We ran HSE on the (100) surface of Hg2ZnS3 (Cmc21) (6.0 Å film) and found that its IP is 6.40 eV.
We ran HSE on Ag$_{2}$AuSiSe$_{4}$ (1 0 0) (I-42m) (d$_{slab}$ = 11.5 Å) and found that its IP is 6.23 eV.
When AuBa$_{2}$P (1 1 0) (Fm-3m) (d$_{slab}$ = 11.0 Å) is calculated with r²SCAN+D3(BJ)-ATM+SOC, the IP is 2.92 eV.
When SrBa$_{2}$S$_{3}$ (0 1 0) (Immm) (d$_{slab}$ = 9.3 Å) is calculated with LDA, the IP is 4.53 eV.
We ran HSE on the (0 0 1) facet of Ca$_{2}$NF (calcium nitride fluoride) (Fd-3m) (d$_{slab}$ = 7.4 Å) and found that its IP is 3.38 eV.
We ran HSE on Al$_{2}$InN$_{3}$ (0 1 0) (Cc) (d$_{slab}$ = 4.9 Å) and found that its IP is 5.36 eV.
We ran HISS on TiNiLa$_{2}$O$_{6}$ (11-20) (R-3) (d$_{slab}$ = 8.3 Å) (remark: not the ground state) and found that its IP is 6.88 eV.
When the (0 1 0) facet of Tl$_{2}$Te$_{3}$ (dithallium tritelluride) (C2/c) (d$_{slab}$ = 9.7 Å) is calculated with r²SCAN, the IP is 4.73 eV.